Formula & Space group & Case & Theory & Result \\
\hline
InAl₄P₅(100) & I4̄, tetragonal & 4.4-Å-thick slab & HSE & mean distance to the nearest neighbour 2.298 Å; distance between the film's outermost nuclei 3.772 Å; shortest distance between two atoms 2.228 Å \\
Y₄ScS₄(101) & I4/m, tetragonal & 9.1-Å-thick slab & r²SCAN & mean distance to the nearest neighbour 2.634 Å; distance between the film's outermost nuclei 7.878 Å; shortest distance between two atoms 2.588 Å \\
1T-HfS₂ & - & two-dimensional structure, 3L & r2SCAN+D3(BJ) & mean distance to the nearest neighbour 2.535 Å; height between the outermost atoms 14.64 Å; mean spacing of the layers 5.886 Å \\
vacancy-ordered double perovskite Cs2SnBr6 & Fm-3m & (111) surface, 6.2 Å film & r²SCAN & mean distance to the nearest neighbour 2.879 Å; distance between the film's outermost nuclei 3.036 Å; shortest distance between two atoms 2.633 Å \\
Ta₅Nb₄Pt(101) & P4/mmm, tetragonal & 9.6-Å-thick slab & r²SCAN & mean distance to the nearest neighbour 2.732 Å; distance between the film's outermost nuclei 8.585 Å; shortest distance between two atoms 2.644 Å \\
PdNi2Al3 & P4/mmm & (101) surface, 13.8 Å film & r²SCAN & mean distance to the nearest neighbour 2.467 Å; distance between the film's outermost nuclei 12.74 Å; shortest distance between two atoms 2.350 Å \\
KYTe₂(101̄0) & R3̄m, rhombohedral & 12.8-Å-thick slab & r²SCAN & mean distance to the nearest neighbour 3.097 Å; distance between the film's outermost nuclei 12.26 Å; shortest distance between two atoms 2.860 Å \\
IrNiSe₄ & C2/m, monoclinic & two-dimensional structure, 2L & r2SCAN+D3(BJ) & mean distance to the nearest neighbour 2.404 Å; height between the outermost atoms 7.728 Å; mean spacing of the layers 5.064 Å \\
Ti₆C₃N₂(110) & C2/m, monoclinic & 13.0-Å-thick slab & r²SCAN & mean distance to the nearest neighbour 2.023 Å; distance between the film's outermost nuclei 12.04 Å; shortest distance between two atoms 1.906 Å \\
AuCu₂NiSn₂(100) & C2/m, monoclinic & 6.5-Å-thick slab & r²SCAN & mean distance to the nearest neighbour 2.581 Å; distance between the film's outermost nuclei 4.176 Å; shortest distance between two atoms 2.477 Å \\
Ta₈Ag(100) & I4/mmm, tetragonal & 9.6-Å-thick slab & r²SCAN & mean distance to the nearest neighbour 2.764 Å; distance between the film's outermost nuclei 8.008 Å; shortest distance between two atoms 2.661 Å \\
Co₂NiCu(112̄0) & R3m, rhombohedral & 3.7-Å-thick slab & GGA-PBEsol & mean distance to the nearest neighbour 2.329 Å; distance between the film's outermost nuclei 2.436 Å; shortest distance between two atoms 2.218 Å \\